HSE06 run on BiF₃ (#62) finished: calculated band gap = 6.17 eV
HSE06 run on Al₇Ca₆O₁₆F (#122) finished: calculated band gap = 5.45 eV
HSE06 run on CH₃Cl (#36) finished: calculated band gap = 7.15 eV
r2SCAN run on MgGa2 (Cmmm) finished: calculated band gap = 0.00 eV
HSE06 run on Au₃O₈C₂ (#14) finished: calculated band gap = 1.08 eV
r2SCAN run on PtPd₂CaB (#123) finished: calculated band gap = 0.00 eV
r2SCAN run on La2AgZn3 (Fmmm) finished: calculated band gap = 0.00 eV
r2SCAN run on ZrCrInS₃ (#63) finished: calculated band gap = 0.00 eV
r2SCAN run on SnPt₆Ba₂P (#12) finished: calculated band gap = 0.00 eV
HSE06 run on Rb2YUTe4 (P2/m) finished: calculated band gap = 1.34 eV
HSE06 run on BeCaPH (#156) finished: calculated band gap = 1.81 eV
r2SCAN run on ordered Ta₀.₅Nb₂.₅W (#139) finished: calculated band gap = 0.00 eV